Calculated properties

Crystal & Space group & System & Functional & Result & measured \\
\hline
CsAuSe3 & C2/c & (001) surface, 7.1 Å film & HISS+SOC & calculated minimum direct band gap 2.804 eV & - \\
HfN6Sc5 & C2/m & (010) slab, 9.5 Å slab & PBEsol & calculated band gap E_g 0.00 eV & - \\
monoclinic Ga2O3 & - & Be atom occupying a Ga lattice site (4-fold site), 1 out of 16 & SCAN+rVV10 & calculated maximum gap around the Fermi energy 2.373 eV; calculated occupied-unoccupied gap 0.509 eV & undoped Ga2O3 (C2/m): band gap 4.9 eV (direct) \\
AuBiAs & P213 & neutral Bi interstitial, 24-atom cell & HSE06 & density of electronic states g(E) within roughly 0.4 eV on either side of the Fermi level 0.321 states/eV per atom & - \\